Crystal & System & Functional & Remark & Result \\
\hline
α-quartz SiO2(0001) with a bare, siloxane-reconstructed surface & etch step (*O)SiF3 + Cl2(g) → *OCl + SiClF3(g) (Cl2 breaking the last Si-O back bond; once the site has reacted with 3 HF), 1.44 nm² surface cell & r2SCAN+rVV10 & not checked against measurements & adsorption energy E_ads before reaction (negative = exothermic) -0.23 eV; reaction energy ΔEr (free reactants → free products) 1.34 eV; adsorbed product complex energy with respect to the isolated reactants 1.09 eV; energy required to desorb the volatile reaction product 0.25 eV \\
baddeleyite-type HfO2 & Ba(Hf)-H(i) pair, spin-polarized, total moment 0 μB at charge state +1 and 1 μB at charge state 0 & r2SCAN meta-GGA & one charge is never the lowest (negative U); from an extrapolated curve; such values missed their lab check & structural relaxation energy of the q = +1 state from the atomic positions of the q = 0 state 4.05 eV; Huang–Rhys factor for lattice relaxation after the charge-state change 0 → +1, evaluated in charge state +1 99 \\